Simulation summary

[r²SCAN+rVV10] free-standing HfO2 slab (parent phase: tetragonal P42/nmc, orientation: (101), cation layers: 5), indexed using lattice constants 3.6 × 3.6 × 5.2 Å, O-to-N exchange, 1 × (3 O out, 2 N in) per face per lateral cell of 45 Å² (remark: the same calculation in HSE06 missed its lab check; it may have no barrier to the lower form; only metastable; the k-mesh can miss a band edge): ionisation energy from the bulk band edge (mean of both faces) = 7.18 eV
[r2SCAN meta-GGA] AlSb [F-43m], Be on Al's site, charge -1: Be displacement from the ideal lattice site = 0.00 Å
[DLPNO-CCSD(T)/CBS//B3LYP-D4 plus ωB97M-V/SMD solvation] the aqueous reaction HCl + SiF(NHSiH3)3 → SiFCl(NHSiH3)2 + SiH3(NH2), undissociated molecules at 1 mol/L in pure water, no explicit solvent (remark: checked against only a few measurements): change in Gibbs energy on reaction at 25 °C = -23.1 kJ/mol
[PBE0-D3(BJ)//ωB97X-D3(BJ)] the gas-phase dissociative ionization e⁻ + BH(OMe) → B(OMe)⁺ + H + 2 e⁻ (remark: not checked against measurements): thermochemical threshold E_th(0 K) = 11.32 eV
[HSE06 hybrid DFT] Dy2O3 [Ia-3], Ti_{Dy} center, lattice site of multiplicity 8 and Wyckoff letter a, bonded to 6 O, bond lengths averaging 2.28 Å (remark: this method missed its lab check): max. stable charge state q = 1 e
[r²SCAN+rVV10] free-standing (-111) slab of monoclinic (P21/c) ZrO2 with 5 cation layers, after adsorption of 1 HCl per 44 Å² on each of the two surfaces (remark: the same calculation in HSE06 missed its lab check; sensitive to the arrangement of H; the k-mesh can miss a band edge): ionisation energy from the bulk band edge (mean of both faces) = 7.35 eV
[r²SCAN molecular dynamics] Si0.5Ge0.5(100), with OH on each dimer's Si and H on its Ge, on alternate sides of the row, recoil ejection of H from the surface, PKA: outermost H with 1 H–O bond to the surface, E_PKA = 5.239 eV, direction: outward normal, cell: 1.22 nm², temperature: 0 K, one trajectory: force pulling the H atom back toward the surface at 1.81 fs = 5.37 eV/Å, force pulling the H atom back toward the surface at 4.31 fs = 2.99 eV/Å, force pulling the H atom back toward the surface at 9.4 fs = 0.51 eV/Å, force pulling the H atom back toward the surface at 17.12 fs = 0.05 eV/Å
[rev-vdW-DF2] dissociation of adsorbed SiHCl3 into adsorbed SiHCl2 and Cl on Mo(110) (remark: this method missed its lab check; the path may rise further; it probably has a faster way to split; only an estimate, as no saddle converged; further bonds break past the saddle): E_TS − E_IS, with the adsorbed reactant as initial state = 0.15 eV, transition-state energy relative to the gas-phase reactant = -0.48 eV
[binary-encounter-Bethe (BEB) theory on Hartree-Fock orbitals with an ωB97M-V threshold] gaseous C2H5I, name: iodoethane (remark: not checked against measurements): Maxwellian electron-impact ionization rate coefficient at T_e = 2 eV = 6.3e-16 m³/s, Maxwellian electron-impact ionization rate coefficient at T_e = 3 eV = 4.1e-15 m³/s, Maxwellian electron-impact ionization rate coefficient at T_e = 5 eV = 2.2e-14 m³/s, Maxwellian electron-impact ionization rate coefficient at T_e = 10 eV = 9.4e-14 m³/s
[r2SCAN meta-GGA] bulk GaAs (F-43m) in which Ge substitutes for 6.25% of the Ga (N_Ge = 1.4×10²¹ cm⁻³), neutral dopants in a periodic supercell, lattice constants fixed at the undoped r2SCAN values, -43m site symmetry (remark: not checked against measurements): mean bond distance between the germanium atom and its first neighbours = 2.498 Å, Ge off-center displacement = 0.00 Å, mean NN distance d_NN of the replaced atom (undoped host) = 2.454 Å
[LC-ωPBE-D3(BJ)/SMD//B3LYP-D4] Si–Ge bond oxidation in Si(GeH3)2F-GeH3 (SiGe model cluster) by aqueous HO2⁻, with 3 extra water molecules treated explicitly, 1 mol L⁻¹ etchant, oxidation via a multistep mechanism (remark: this method missed its lab check; the change with temperature is unreliable; rough, as its top isn't a saddle; ωB97M-V's barriers for Ge and SiGe are far above those from measured etch rates): log₁₀(k_TST/s⁻¹) per bond (80 °C, [etchant] = 1 M) = 5.9
[PBEsol ΔSCF on r²SCAN+rVV10 geometries] bare Cu2O(111), surface Cu atom (bonded to 2 O; 0.7 Å below the surface's top heavy atom; one of 12 alike) (remark: its lab check passed, but had no case like this; another termination may be more stable; the surface is metastable, as it has a lower form; its calibration, in a metal, may not carry over; less sure, as electrons probably drifted into a level that the hole pulls down; less sure for a transition metal in a compound): vacuum-referenced Cu 2p3/2 core-level binding energy calibrated against one experimental peak = 937.68 eV
[r2SCAN meta-GGA] Si dangling bond back-bonded to two O atoms and one Si atom near the SiO2/Si0.75Ge0.25(110) interface (Si0.75Ge0.25 strained to Si), 1.4 Å into the amorphous SiO2 from interface 1, Fermi level at the VBM of Si0.75Ge0.25, against H2 molecules (remark: one site in one model; not checked against measurements): E_form(q = +1) with respect to the H-passivated site = 1.44 eV, E_form(q = 0) with respect to the H-passivated site = 1.48 eV, E_form(q = -1) with respect to the H-passivated site = 2.45 eV
[transition-state theory on ωB97M-V//r²SCAN+rVV10] amorphous SiO2 with 4.1×10¹⁴ OH/cm², reaction O-H* + Hf(NMe2)4 → O-Hf(NMe2)3* + HNMe2 (Hf(NMe2)4 = tetrakis(dimethylamido)hafnium) at a full inhibitor layer of trimethoxy(propyl)silane (bound by Si(nPr)(OMe)3 + H* → SiC5H13O2* + CH4O; 2.8 per nm²), less one molecule per cell,, supercell area 1.45 nm², p_gas = 10 Pa (remark: not checked against measurements; one patch of a glass that a learned potential made; the slab has a lower form; with estimated vibrations): log10 of net reaction events per site per second at 150 °C, disregarding competing reactions = 4.1, log10 of net reaction events per site per second at 250 °C, disregarding competing reactions = 3.3, log10 of net reaction events per site per second at 350 °C, disregarding competing reactions = 2.2
[PBE0-D3(BJ)/SMD//B3LYP-D4] the aqueous cleavage of the Ge-O bond of Ge(OH)3-OSi(OH)3 (a cluster model of SiGe's oxide) by HCl, 3 further explicit waters, etchant at 1 mol/L, its parts already together, an alternative to the lowest path found, associative path (remark: this method missed its lab check): maximum Gibbs energy rise from the reactants or any minimum to a later transition state at 25 °C = 31.2 kJ/mol
[LAK on r²SCAN geometries] a-In–Ga–Zn–O with cation ratio In:Ga:Zn = 1:3:2, In atom (neighbours O at 2.01, 2.04, 2.06 and 2.10 Å; nearest metal Zn at 2.88 Å; 4.49 Å from the defect) at an O vacancy (charge +1; the missing O was bonded to 2 Ga and 1 Zn; nearest metals Ga at 1.7 Å, Zn at 2.9 Å, Ga at 3.0 Å, Ga at 3.1 Å and Ga at 3.3 Å) (remark: a learned potential made the glass; this form is never the stable one in HSE06): site-projected s spin magnetisation (PAW sphere) = 0.007 electrons, p-orbital spin population in the atom's PAW sphere = 0.004 electrons, d-orbital spin population in the atom's PAW sphere = 0.000 electrons
[r²SCAN molecular dynamics] surface obtained by adding 13.5 F atoms per nm² to pristine Si(100) with tilted dimers in p(2×2) order, one impact of a neutral 50 eV Ar atom, incident at 75° from the normal, on a line that passes 1.42 Å from F 0.9 Å above the top and 1.69 Å from F 0.3 Å above the top, slab at 0 K, depths below the host's highest atom, negative above it (remark: one trajectory, not a mean): E_kin,proj(t = 149.1 fs) = 45.17 eV
[ωB97M-V/SMD//B3LYP-D4] Si(NH2)-NH + HF2⁻ reaction (aq, Si–N cleavage, corner site of the Si4(NH)6 cage model of silicon nitride, other corners bearing H), associative attack at 1 molar etchant, with 3 more water molecules included explicitly (remark: this method missed its lab check): Gibbs free energy of association of the separated reactants into the reactant complex at 25 °C = 22.9 kJ/mol, ΔG of TS1 for Si-F bond formation at 25 °C with respect to the separate reactants = 38.6 kJ/mol, Gibbs energy change from the separated reactants to the first intermediate (adduct) at 25 °C = -14.4 kJ/mol, ΔG of the second intermediate vs. separated reactants (adduct, 25 °C) = -14.0 kJ/mol, Gibbs free energy change from the separated reactants to the product complex at 25 °C = -87.0 kJ/mol
[r2SCAN meta-GGA] polar orthorhombic (Pca21) Hf0.5Zr0.5O2 with La on 6.25% of the cation sites and compensating vacancies on 1.56% of the O sites, (001) film at +1% biaxial strain, one quasi-random Hf15Zr15La2O63 cell, uniform polarization reversal through the tetragonal structure (remark: the same calculation in r2SCAN+rVV10 missed its lab check; the tetragonal structure is no minimum here, so the path may pass by others; real films switch at far lower fields): intrinsic switching field from the maximum slope of the energy path, forward = 8.8 MV/cm, intrinsic coercive field for backward switching, from the steepest slope of the energy path = 5.7 MV/cm
[optB88-vdW//rev-vdW-DF2] RuCl* → Ru* + Cl* on O-precovered Ru(0001) (11.8 O/nm²), slab area 1.02 × 10⁻¹⁴ cm² per cell (remark: this method puts whole depositions too far uphill): energy change of the surface reaction, each species adsorbed on its own = 0.61 eV
[HSE06 hybrid DFT] 4H-SiC, O_{i}-F_{i} associate, 4H polytype, charge 0, spin 1/2, about Cs symmetry, nucleus: Si with 4 C at 1.88 to 1.91 Å, 4.6 Å from the atom with the most spin (remark: this charge is never the stable one; the isotropic part lacks core polarization): isotropic HFCC of ²⁹Si = -26.4 MHz, axial component b of the ²⁹Si hyperfine tensor (A∥ = a + 2b) = -4.70 MHz
[CCSD(T)//ωB97X-D3(BJ)] Cl-loss channel forming RuClBr2⁻ in DEA to gaseous RuCl2Br2 (remark: not checked against measurements; a large triples correction): thermochemical threshold E_th(0 K) = -1.38 eV
[HSE06-D3(BJ)//r²SCAN+rVV10] otherwise clean Si(001)-2×1 with one Ga atom in the nearest like top site not bonded to the site, reaction H* + H* → H2(g) (recombinative desorption) at neighbouring atoms of two dimers in one row (Si-H and Si-H), slab model with a 2.36 nm² lateral cell (remark: not checked against measurements; a bare dimer is flat rather than buckled in some state; includes a rearrangement after desorption): product desorption energy = -0.23 eV
[optB88-vdW//r²SCAN+rVV10] H/O/TiN(111) with a full O layer on the next-layer N sites and an H:O ratio of 1:3, H sitting on O, reaction O-[C5H13O2Si]* + MoO2Cl2 → O-MoO2Cl* + [C5H13O2Si]Cl at a full inhibitor layer of trimethoxy(propyl)silane (bound by Si(nPr)(OMe)3 + H* → SiC5H13O2* + CH4O; 1.8 per nm²), 1.62 nm² of surface per supercell (remark: not checked against measurements; a surface atom is drawn up, over an unknown barrier; from a constrained structure, not a true saddle; other bonds change too; the adsorbed precursor is ionized, so this holds only at about one per cell): surface reaction barrier starting from the adsorbed state = 1.13 eV